Calculated properties

rev-vdW-DF2 gives CF adsorbate on a clean NiSi(010) substrate, space group Pnma (No. 62, standard setting), b shortest (coverage 0.89 per nm², intact) (remark: not checked against measurements; the thin slab distorts; the surface is metastable, as it has a lower form; a bond of the surface opens) an adsorption energy, defined as E(adsorbate/surface) − E(surface) − E(free adsorbate) of -4.45 eV.
DFT (r2SCAN) predicts that amorphous In-Ga-Zn-O (In:Ga:Zn = 5:1:3) (remark: a learned potential made the glass) has a fraction of 4-fold coordinated Ga atoms of 77 %, a fraction of 5-fold coordinated Ga atoms of 19 % and a fraction of 6-fold coordinated Ga atoms of 4 %.
r2SCAN+SOC gives Mg2Tl (space group P-62m) (r2SCAN structure) a Sharvin conductance per unit area through the (0001) plane of 0.522 ×10¹⁵ S/m², a Sharvin conductance per unit area through the (10-10) plane of 0.373 ×10¹⁵ S/m², a Sharvin conductance per unit area through the (11-20) plane of 0.364 ×10¹⁵ S/m² and a Sharvin conductance per unit area through the (10-11) plane of 0.525 ×10¹⁵ S/m².
optB88-vdW//rev-vdW-DF2 predicts that BH2F* → BH2* + F* on Ru(0001) (remark: the same calculation in rev-vdW-DF2 missed its lab check; a bond is so stretched that an adsorbate may be little more than its pieces) has an activation barrier relative to the adsorbed reactant of 1.32 eV.
DD-r2SCAN gives v_N–Mg_Al in AlN (in its lowest form at each charge) (remark: not checked against measurements) an ε(2+/+) − Ev of 1.62 eV, a ∂(ε(+2/+1) − E_VBM)/∂P of -27 meV/GPa and a pressure coefficient of EC − ε(+2/+1) of 71 meV/GPa.
ωB97X-D3(BJ) predicts that gaseous Si(nPr)F2⁻ (singlet, anion of: difluoro(propyl)silicon) has a center–ligand internuclear distance R(Si–C) of 1.946 angstrom, a center–ligand internuclear distance R(Si–F) of 1.692 angstrom, a C–Si–F valence angle of 97 deg and a ∠F–Si–F of 97 deg.
ωB97M-V//ωB97X-D3(BJ) predicts that the dissociative ionization channel e⁻ + SnH2(OH)(g) → SnH2⁺(g, loosely bound fragments) + OH(g) + 2 e⁻ (remark: not checked against measurements) has an Eth (thermochemical, 0 K) of 10.44 eV.
harmonic transition-state theory on r2SCAN+rVV10//rev-vdW-DF2 predicts that the elementary step Mo(NH)(CO)* → MoN(CO)* + H* on β-Mo2N(001) (Mo/N termination) (remark: the same calculation in rev-vdW-DF2 missed its lab check on barriers) has a log10 of the rate constant of the forward reaction in s⁻¹ at 200 °C of 0.6, a log10 of the rate constant of the forward reaction in s⁻¹ at 300 °C of 2.8, a log10 of the rate constant of the forward reaction in s⁻¹ at 400 °C of 4.4 and a log10 of the reverse rate coefficient in s⁻¹ per surface site at 300 °C, for unit coverages of the reacting species of 4.3.
DFT (r2SCAN) predicts that vacancy-mediated tellurium diffusion on the silicon sublattice in Si (path: the lowest for long-range travel, charge 0) (remark: a change of spin could lower the barrier) has a migration energy barrier of 2.10 eV.
hybrid DFT (HSE06) gives a vacancy of As next to a vacancy of Ga in zinc-blende GaAs (space group F-43m) (in its lowest form at each charge) an ε(+1/0) − E_VBM at ΔV/V = -1.5% (hydrostatic) of 0.086 eV, an ε(+1/0) − E_VBM at ΔV/V = +1.5% (hydrostatic) of 0.134 eV, a (+1/0) transition level above the valence band maximum under -2% biaxial (001) in-plane strain, for the lowest-energy orientation of 0.088 eV, a (+1/0) transition level above the valence band maximum under +2% biaxial (001) in-plane strain, for the lowest-energy orientation of 0.061 eV, an ε(+1/0) − E_VBM for the lowest-energy orientation under [110] uniaxial stress at -1% strain of 0.056 eV and an ε(+1/0) − E_VBM for the lowest-energy orientation under [110] uniaxial stress at +1% strain of 0.105 eV.
r2SCAN + a Boltzmann size-effect model predicts that CaNiN (space group No. 131) (averaged over orientations, single crystal with fully diffuse surfaces) (remark: not checked against measurements; its bulk resistivity comes from a calculation that missed its lab check) has a film resistivity ρ at t = 5 nm, T = 295 K of 188 μΩ cm, a film resistivity ρ at t = 10 nm, T = 295 K of 119 μΩ cm, a film resistivity ρ at t = 20 nm, T = 295 K of 80.6 μΩ cm and a film resistivity ρ at t = 50 nm, T = 295 K of 55.0 μΩ cm.
scalar-relativistic r2SCAN predicts that an isolated pair of neutral Al and Zr atoms (lowest electronic state found, head-on collision, by centre-of-mass energy) (remark: not checked against measurements; r2SCAN's free Zr atom has a configuration that isn't the lowest in CCSD(T)) has a turning-point distance for a collision energy of 1 eV of 1.968 angstrom, a turning-point distance for a collision energy of 3 eV of 1.816 angstrom, a turning-point distance for a collision energy of 10 eV of 1.568 angstrom, a turning-point distance for a collision energy of 30 eV of 1.305 angstrom and a turning-point distance for a collision energy of 100 eV of 1.015 angstrom.
PBE0-D3(BJ)//ωB97X-D3(BJ) predicts that the gas-phase ion-pair formation e⁻ + GaBr3(NCMe) → GaBr3⁻ + MeCN⁺ + e⁻ (NCMe: acetonitrile) (remark: not checked against measurements) has an Eth (thermochemical, 0 K) of 10.56 eV.
LAK on r2SCAN geometries gives an O atom (neighbours Zn at 1.86 Å (which has 3 O), Ga at 1.94 Å (6 O), In at 2.14 Å (5 O); 3.13 Å from the defect) at an O vacancy (charge +1; the missing O was bonded to 1 In, 1 Ga and 1 Zn; nearest metals Ga at 1.7 Å, Zn at 2.0 Å, In at 2.1 Å, In at 3.3 Å and Zn at 3.4 Å) in amorphous In-Ga-Zn-O (In:Ga:Zn = 2:1:2) (remark: a learned potential made the glass; the structure isn't a minimum in HSE06; this form is never the stable one in HSE06) a s-projected atomic spin population (PAW sphere) of 0.004 electrons and a p-orbital spin population in the atom's PAW sphere of 0.061 electrons.
rev-vdW-DF2 gives the reaction Ir(EtCp)(chd)* → Ir(chd)* + (EtCp)* on Ir(111) (chd: 1,3-cyclohexadiene) (remark: this method missed its lab check; DFT didn't follow the whole path; the saddle is mainly another motion than the bond's breaking) an activation barrier relative to the adsorbed reactant of 0.42 eV and a transition-state energy relative to the gas-phase reactant of -0.87 eV.
PBEsol + Boltzmann transport with a constant relaxation time gives Pt2In3 (space group No. 164) (r2SCAN structure) (remark: the same calculation in r2SCAN missed its lab check on Hall coefficients for a constant mean free path) an ordinary RH (B ∥ a, B → 0, 295 K) of 5.24 ×10⁻¹⁰ m³/C, a low-field ordinary Hall coefficient RH at 295 K for B ∥ c of 5.29 ×10⁻¹⁰ m³/C and an orientationally averaged weak-field ordinary Hall coefficient at 295 K of 5.25 ×10⁻¹⁰ m³/C.